{"compound": "MgHgZnTe3", "space_group": "P3m1, #156", "system": "-3% biaxial strain in the (0001) plane", "method": "DFT-PBE", "lattice strain perpendicular to the (0001) planes [%]": 2.159}
{"compound": "In3AlO6", "space_group": "R3, #146", "method": "PBEsol+D3(BJ)", "calculated energy band gap [eV]": 1.49}
{"compound": "NbOS", "system": "sheet, +1.2% biaxial strain in its plane", "method": "DFT-r2SCAN", "DOS near EF (about ±0.2 eV) [states/eV per atom]": 1.177, "strain energy per atom [meV atom⁻¹]": 5.122, "avg. in-plane σ2D (tension > 0) [N/m]": 2.450}
{"compound": "scandium niobate (ScNbO4)", "space_group": "P-4m2, #115", "method": "DFT-PBEsol", "D_calc [g cm⁻³]": 5.360, "mean nearest-neighbour distance [Å]": 2.006, "cell length a [Å]": 3.481, "c lattice constant [Å]": 5.159, "mean bond length between the Sc site and its 4 nearest neighbours [Å]": 2.044}
{"compound": "bismuth dioxide (BiO2)", "space_group": "P4_2/mnm, #136", "system": "+3.6% uniaxial strain along [001]", "method": "DFT-r2SCAN", "avg. transverse strain εT [%]": -1.401}
{"compound": "SnGeSi", "space_group": "Pm", "method": "DFT-PBE", "average volume per atom [Å3/atom]": 26.4}
{"compound": "tetragonal LaVO4", "space_group": "I41/amd", "method": "DFT (LDA)", "remark": "doubtful", "harmonic average of the effective mass of holes over crystal directions [m₀]": 1.448}
{"compound": "Ni2ZnGe", "space_group": "Fm-3m", "system": "at 6 GPa", "method": "PBE+SOC", "DOS near EF (about ±0.2 eV) [states/eV per atom]": 0.446, "average Fermi velocity [10⁵ m/s]": 6.710}